Calculated properties

Q: What does HISS give for a (001) film of silver ferrite (thickness t ≈ 10 Å (ordered-cell indices), Cu substitution at the outermost Ag sites)?
A: The net magnetic moment is 1.00 μB per atom.

Task: estimate the r2SCAN result for Mn3FeSn2F12 [C2].
Answer: net magnetic moment 1.06 μB per atom

Task: estimate the PBEsol+SOC result for Ba<sub>2</sub>CoO<sub>6</sub>V [No. 225] (remark: doubtful: the run may have ended in a false, metastable or unconverged electronic or spin state).
Answer: net magnetic moment 0.29 μB per atom

Task: estimate the r2SCAN result for a (110)-oriented surface of Al<sub>5</sub>Co<sub>4</sub>Fe [No. 123] (slab thickness = 6.0 Å).
Answer: net magnetic moment 0.50 μB per atom

Task: estimate the LDA result for a (100)-oriented surface of sodium copper trifluoride [No. 62] (slab thickness = 11.1 Å).
Answer: net magnetic moment 0.00 μB per atom

Task: estimate the r2SCAN+D3(BJ) result for AsCuF<sub>5</sub> [No. 15] (remark: not the ground state).
Answer: net magnetic moment 0.14 μB per atom

Task: estimate the PBEsol result for a (11-20)-oriented surface of Mn<sub>2</sub>Rh<sub>3</sub>Sb [No. 164] (slab thickness = 8.7 Å).
Answer: net magnetic moment 1.47 μB per atom

Q: What does HSEsol give for Ag<sub>8</sub>Ti [No. 139] (remark: doubtful: the run may have ended in a false, metastable or unconverged electronic or spin state)?
A: The net magnetic moment is 0.20 μB per atom.

Q: What does r2SCAN give for a sheet of vanadium(III) chloride [No. 148] (number of layers: 1)?
A: The net magnetic moment is 0.50 μB per atom.

Q: What does r2SCAN give for the (010) surface of Mn4GaAl5 [C2/m] (7.9 Å film)?
A: The net magnetic moment is 1.30 μB per atom.

Task: estimate the r2SCAN result for HfZr5FeNi [Fmm2].
Answer: net magnetic moment 0.14 μB per atom

Q: What does rMS-RPBEl give for Al<sub>3</sub>CoNi<sub>3</sub> [No. 44]?
A: The net magnetic moment is 0.20 μB per atom.

Q: What does r2SCAN give for FeNi<sub>6</sub>Pt<sub>2</sub> [No. 12]?
A: The net magnetic moment is 0.90 μB per atom.

Q: What does PBEsol give for CoCr<sub>2</sub>Rh<sub>4</sub>V [No. 139] (remark: doubtful)?
A: The net magnetic moment is 0.17 μB per atom.

Task: estimate the PBEsol result for the (110) surface of Zr2TiAl [Fm-3m] (7.2 Å film).
Answer: net magnetic moment 0.42 μB per atom

Q: What does PBEsol give for the (100) surface of CuFeSb [P4/nmm] (7.7 Å film)?
A: The net magnetic moment is 0.76 μB per atom.

Task: estimate the r2SCAN result for the (100) surface of Pt4Ni3Ga [I4/mmm] (9.6 Å film).
Answer: net magnetic moment 0.45 μB per atom

Task: estimate the r2SCAN result for a (010) film of Co5NiGa6 (about 12 Å thick ({110} on the underlying cubic axes)) (remark: doubtful).
Answer: net magnetic moment 0.24 μB per atom

Task: estimate the LDA result for a (001)-oriented surface of CrB-type manganese monoboride (slab thickness = 17.6 Å).
Answer: net magnetic moment 0.98 μB per atom

Task: estimate the BEEF-vdW result for MgCoCuO3 [Pmn21] (remark: doubtful).
Answer: net magnetic moment 0.23 μB per atom

Task: estimate the GAM result for AlF<sub>5</sub>V [No. 71].
Answer: net magnetic moment 0.43 μB per atom

Task: estimate the HSE06 result for the (100) surface of Co2Pd2Ni5 [C2/m] (5.1 Å film).
Answer: net magnetic moment 1.04 μB per atom

Q: What does r2SCAN+rVV10 give for a (11-20)-oriented surface of hexagonal perovskite rubidium cobalt trichloride [No. 194] (slab thickness = 10.4 Å)?
A: The net magnetic moment is 0.60 μB per atom.

Q: What does HSE06 give for Mn<sub>2</sub>S<sub>4</sub>Ti [No. 12] (remark: doubtful: the run may have ended in a false, metastable or unconverged electronic or spin state)?
A: The net magnetic moment is 1.15 μB per atom.

Task: estimate the PBEsol result for a (010) film of CoFe<sub>2</sub>Pt<sub>3</sub> (~11 Å slab cut parallel to the {110} planes of the tetragonal parent structure).
Answer: net magnetic moment 1.50 μB per atom

Task: estimate the HSEsol result for a (10-10)-oriented surface of Fe<sub>6</sub>Ge<sub>2</sub>Si [No. 189] (slab thickness = 11.2 Å).
Answer: net magnetic moment 1.69 μB per atom

Task: estimate the HSE06 result for Ca<sub>4</sub>CoMg<sub>3</sub>S<sub>8</sub> [No. 42].
Answer: net magnetic moment 0.19 μB per atom

Q: What does r2SCAN give for a (101)-oriented surface of Ga<sub>2</sub>TiZr<sub>2</sub> [No. 127] (slab thickness = 6.6 Å) (remark: doubtful)?
A: The net magnetic moment is 0.03 μB per atom.

Task: estimate the HSE06 result for a sheet of CoO8Cl2 [R-3] (2 layers).
Answer: net magnetic moment 0.27 μB per atom

Q: What does r2SCAN give for BiO<sub>2</sub>Pr<sub>2</sub> [No. 139]?
A: The net magnetic moment is 0.83 μB per atom.

Task: estimate the SOGGA result for a (100) film of ScMnSi (about 8 Å thick (on the ordered crystal's own axes), with V for the outermost Mn).
Answer: net magnetic moment 0.07 μB per atom

Q: What does PBEsol+U give for a (100)-oriented surface of Cl<sub>2</sub>H<sub>2</sub>MnO [No. 62] (slab thickness = 4.4 Å)?
A: The net magnetic moment is 0.83 μB per atom.